* SrGaTaO5 (C2/c), interstitial H, in the growth that favours it most: r²SCAN with HSE06 band edges formation energy for E$_F$ in the middle of the band gap 0.28 eV
* ordered Sr$_{2.5}$Ca$_{0.5}$AlO$_4$F (Fmm2), La$_{Sr}$, position 8d, fractional coordinates 0.17, 0, 0.34, growth limit with the lowest E$_{form}$ for this defect: r²SCAN with HSE06 band edges (remark: further charges may be stable) formation energy for E$_F$ in the middle of the band gap -0.36 eV
* ZnGa4As4S (R3m), As vacancy, site 3a at 0 0 0.95, in the growth that favours it most: r²SCAN with HSE06 band edges (remark: further charges may be stable) formation energy for E$_F$ in the middle of the band gap 2.51 eV
* SrMg2S3 (P-3m1), interstitial S, in the growth that favours it most: r²SCAN with HSE06 band edges formation energy for E$_F$ in the middle of the band gap 0.95 eV
* YSc$_5$N$_6$ (C2/m), Mg$_{Sc}$, 4g site at (0, 0.33, 0), under growth conditions most favorable to the defect: r²SCAN with HSE06 band edges formation energy for E$_F$ in the middle of the band gap 0.75 eV
* ilmenite-type magnesium metastannate (R$\bar{3}$), V$_{O}$, optimal growth conditions for forming the defect: r²SCAN with HSE06 band edges (remark: further charges may be stable) formation energy for E$_F$ in the middle of the band gap 1.11 eV
* PtS (P42/m), interstitial Pt, in the growth that favours it most: r²SCAN with HSE06 band edges (remark: further charges may be stable) formation energy for E$_F$ in the middle of the band gap 2.77 eV
* AgCd2InSe4 (I-42m), Cd on Ag's site, in the growth that favours it most: r²SCAN+rVV10 with HSE06 band edges formation energy for E$_F$ in the middle of the band gap -0.13 eV
* BaSc$_2$Te$_4$ (Pnma), Te$_{i}$, optimal growth conditions for forming the defect: r²SCAN+rVV10 with HSE06 band edges (remark: further charges may be stable) formation energy for E$_F$ in the middle of the band gap 1.81 eV
* 3C-SiC (F-43m), C vacancy, in the growth that favours it most: r²SCAN with HSE06 band edges formation energy for E$_F$ in the middle of the band gap 2.82 eV
* Cs$_2$LiScCl$_6$ (R$\bar{3}$m), Mg$_{Li}$, optimal growth conditions for forming the defect: r²SCAN+rVV10 with HSE06 band edges (remark: further charges may be stable) formation energy for E$_F$ in the middle of the band gap -1.57 eV
* SrGa$_2$O$_4$ (strontium gallate) (P2$_1$/c), Tb$_{Sr}$, site 4e, (x, y, z) = (0.46, 0.74, 0.15), μ limit with the lowest defect E$_{form}$: r²SCAN with HSE06 band edges formation energy for E$_F$ in the middle of the band gap -0.46 eV
* Ag$_3$P$_{11}$ (Cm), V$_{Ag}$, 2a site at x = 0, y = 0, z = 0, growth conditions giving the lowest defect formation energy: r²SCAN with HSE06 band edges (remark: From another starting structure this defect rearranged the whole cell, so a lower form exists, its energies are upper limits, and its levels may be wrong) formation energy for E$_F$ in the middle of the band gap 0.27 eV
* orthorhombic silicon diarsenide, V$_{Si}$, 4h site at (0.19, 0.76, 0.5), under the most favorable growth conditions for the defect: r²SCAN+rVV10 with HSE06 band edges (remark: further charges may be stable) formation energy for E$_F$ in the middle of the band gap 2.07 eV
* CaCu$_2$O$_4$ (I4$_1$/a), V$_{Cu}$, at the chemical potentials of the host's decomposition phases: r²SCAN with HSE06 band edges (remark: further charges may be stable) formation energy for E$_F$ in the middle of the band gap 3.14 eV
* SrSeO3 (P21/c), Na on Sr's site, in the growth that favours it most: r²SCAN+rVV10 with HSE06 band edges (remark: further charges may be stable) formation energy for E$_F$ in the middle of the band gap -0.36 eV